Simulation summary

- interface between amorphous B₀.₉Ba₀.₁O₁.₄₅ and GaN: dielectric-dependent PBE0 (remark: a learned potential made the glass) calculated Eg of the dielectric 8.99 eV
- trigonal Ta₂C(0001)/rhombohedral CsICl₂(011̄2) interface: r2SCAN+rVV10 (remark: this method failed a lab check: work of separation) ideal work of separation 2.55 J m⁻²
- Fm-3m CoSi2(111) on P-3m1 BaMg2P2(0001): r2SCAN+rVV10 with HSE06 band edges (remark: this method failed a lab check: a barrier's change between two metals on one substrate) n-type SBH 0.426 eV, p-type SBH 1.33 eV
- Au(001) on WO3(001) (monoclinic tungsten trioxide structure): r2SCAN+rVV10 with HSE06 band edges n-type SBH 0.422 eV
- Pnma TlAgTe(001) on F-43m GaN(110): r2SCAN+rVV10 with HSE06 band edges band offset VBM(TlAgTe) − VBM(GaN) 1.84 eV, band offset CBM(TlAgTe) − CBM(GaN) -0.282 eV
- cubic NdPt₂(110)/cubic TaN(100) interface: r2SCAN+rVV10 ideal work of separation 2.28 J m⁻², closest atomic contact across the interface 2.25 Å, interfacial contact potential 0.759 eV
- cubic KBr(110)/cubic Si(110) heterojunction, coincidence cell 2: r2SCAN+rVV10 with HSE06 band edges band offset VBM(KBr) − VBM(Si) -3.21 eV, band offset CBM(KBr) − CBM(Si) 1.19 eV
- Aurivillius-phase strontium bismuth niobate (Cmc2₁): DFT-r2SCAN ρ 7.13 g/cm^3, energy above the convex hull of competing phases -18 meV atom⁻¹, E_coh per atom 5.67 eV per atom; vs experiment: density 7.293 g/cm³ (orthorhombic Aurivillius, ceramic, X-ray density, XRD Rietveld refinement)
- Ta3SiN4 (Pm-3m): DFT-r2SCAN incompressibility 295 GPa
- bilayer with WSi₂N₄ on top of phosphorene: r2SCAN+rVV10 with HSE06 band edges (remark: this method failed a lab check: barrier for holes) band offset VBM(phosphorene) − VBM(WSi₂N₄) 0.325 eV
- Pm-3m BaSnO3(100) on P42/mnm GeO2(100): r2SCAN+rVV10 ideal work of separation 1.08 J m⁻², closest atomic contact across the interface 1.93 Å, interface dipole -2.27 eV
- cubic YPd₃(100)/orthorhombic Sr₂GeSe₄(010): r2SCAN+rVV10 with HSE06 band edges (remark: this method failed a lab check: a barrier's change between two metals on one substrate) n-type SBH 0.775 eV, p-type SBH 1.86 eV